Calculated properties

K2AgCuF6 in Fm-3m
functional: r²SCAN
E_form: -2.24 eV atom⁻¹